DFT results

With PBEsol, we obtain for Pb₃Ni₂O₅ in Cmmm, #65 an enthalpy of formation of -0.88 eV/atom.
With TPSS, we obtain for SrAg₂Ga₃ in P6/mmm, #191 an enthalpy of formation of -0.30 eV/atom.
Calculations on Lu₃NiGa₂Al₃ in P6̄2m, #189 with HSE06 (remark: doubtful: it includes the strain energy of another functional's geometry) yield an enthalpy of formation of -0.74 eV/atom.
Calculations on InCu₂SnBi in C2/m, #12 with HSE06 yield an enthalpy of formation of 0.06 eV/atom.
Calculations on K2PdBr6 in R-3 with rev-vdW-DF2 yield an enthalpy of formation of -1.22 eV/atom.
Calculations on LaTaN₂O in Fmmm, #69 with MACE-MPA-0 (machine-learned potential) yield an enthalpy of formation of -2.04 eV/atom.
Calculations on Na₃RuF₇ in Cm, #8 with HSE06 (remark: doubtful: it includes the strain energy of another functional's geometry) yield an enthalpy of formation of -2.46 eV/atom.
With r2SCAN+rVV10, we obtain for Pt3SiGe4 in Pm an enthalpy of formation of -0.25 eV/atom.
Calculations on Fe₁₄CoGa in Cmmm, #65 with PET-OMat-S (machine-learned potential) yield an enthalpy of formation of -0.03 eV/atom.
With HSE06+D3(BJ), we obtain for NbPt₃Se₆Te₂ in P3m1, #156 (remark: doubtful: it includes the strain energy of another functional's geometry) an enthalpy of formation of -0.51 eV/atom.
Calculations on U₂PdC₂ in I4/mmm, #139 with HSE06 (remark: doubtful) yield an enthalpy of formation of -0.59 eV/atom.
With optB88-vdW, we obtain for Fe₃PbTe₂ in P6₃/mmc, #194 (remark: doubtful: it includes the strain energy of another functional's geometry) an enthalpy of formation of 0.20 eV/atom.
With HSE06, we obtain for ordered In₁.₅Al₀.₅NP in Cm, #8 (remark: doubtful: it includes the strain energy of another functional's geometry) an enthalpy of formation of -0.15 eV/atom.
Calculations on K2Cd in P6/mmm with LDA yield an enthalpy of formation of 0.12 eV/atom.
With HSE06, we obtain for CsNa2OCl in P4/mbm (remark: doubtful: it includes the strain energy of another functional's geometry) an enthalpy of formation of -1.37 eV/atom.
Calculations on La₅N₄As in Immm, #71 with PBEsol yield an enthalpy of formation of -1.30 eV/atom.